Simulation summary

crystal & symmetry & system & theory & remark & E − E(Cm) [meV per atom] \\
\hline
wurtzite SiGe & P63mc & - & optB88-vdW & - & 24.46 \\
ZnS & P63/mmc & - & MACE-MPA-0 (machine-learned potential) & - & 319.0 \\
hexagonal germanium carbide (GeC) & P-6m2, no. 187 & - & PET-OMat-S (machine-learned potential) & - & 876.9 \\
2H-silicon carbide & - & starting prototype: wurtzite & PET-OMat-S (machine-learned potential) & - & -593.0 \\
rhombohedral MgZnO2 & R-3m, no. 166 & - & SevenNet-0 (machine-learned potential) & - & 33.66 \\
rhombohedral CuZr & R-3m, no. 166 & - & MEAM (force field) & - & 256.9 \\
hexagonal SiSn & P6_3mc, no. 186 & - & PBEsol & doubtful: it includes the strain energy of another functional's geometry & -100.5 \\
ilmenite-type ZnSnO3 & R-3 & - & MACE-MPA-0 (machine-learned potential) & - & -130.9 \\
trigonal GaAlN2 & P3m1, no. 156 & - & PET-MAD-S 1.6 (machine-learned potential) & - & 0.02 \\